First-principles data

Compound; Case; Theory; Remark; Initial-state Ga 2p binding-energy shift from the perfect crystal (one atom 2.1 Å from the defect's centre) [eV]; Initial-state Ga 2p binding-energy shift from the perfect crystal (one atom 2.2 Å from the defect's centre) [eV]; Initial-state Ga 2p binding-energy shift from the perfect crystal (one atom 2.5 Å from the defect's centre, the lower in value of 2 sorts there) [eV]; Initial-state Ga 2p binding-energy shift from the perfect crystal (one atom 2.5 Å from the defect's centre, the higher in value of 2 sorts there) [eV]; Initial-state Ga 2p binding-energy shift from the perfect crystal (one atom 2.9 Å from the defect's centre, the lower in value of 2 sorts there) [eV]; Initial-state Ga 2p binding-energy shift from the perfect crystal (one atom 2.9 Å from the defect's centre, the higher in value of 2 sorts there) [eV]
wurtzite GaN; N–N complex (Nᵢ–Nᵢ), net charge 0 e; r²SCAN; such values missed their lab check, which had only other elements; 0.19; 0.26; -0.29; 0.23; -0.04; 0.07